Zn2Pd2NiSr5 (Cmc2_1), (021) surface, spin-restricted / r²SCAN / surface energy: 0.50 J/m^2
InCdLiI4 (Pnma) / r²SCAN / net magnetic moment μ: 0.00 μ_B/atom
CrAl6O12 (R-3) / r²SCAN+rVV10 / mean atomic volume: 8.7 Å3/atom
Ba9La2S12 (C2/m) / r²SCAN+rVV10 / bulk elastic modulus: 46 GPa
Mg2K3SbO6 (C2/m), (001) surface / r²SCAN+rVV10 / ionisation potential from a semi-local functional: 1.25 eV / electron affinity at the semilocal level: -2.78 eV
V3Be3Li4O12Cl (P-43n) / r²SCANh / enthalpy of formation: -2.64 eV/atom
CF (P-3m1) / r²SCAN+rVV10 / net magnetic moment μ: 0.00 μ_B/atom
Li4MgSb2 (R-3m), (0001) surface / r²SCAN / non-dissociative H2 adsorption energy with the r2SCAN functional: -0.06 eV